DFT results

Cs2Li2TiO4 (Ibam) was studied in r²SCAN, where its mean atomic volume equals 16 Å³ per atom.